[optB88-vdW//rev-vdW-DF2] the reaction Ru(acac)2(CO)2(g) + 18 N2O(g) → Ru(s) + 12 CO2(g) + 7 H2(g) + 18 N2(g), acac: acetylacetonate (remark: this method missed its lab check, putting depositions too far uphill): electronic energy of reaction = -40.77 eV, ΔG_rxn (200 °C, each gas at 1 bar) = -54.71 eV, ΔG_rxn (300 °C, each gas at 1 bar) = -57.16 eV, ΔG_rxn (400 °C, each gas at 1 bar) = -59.65 eV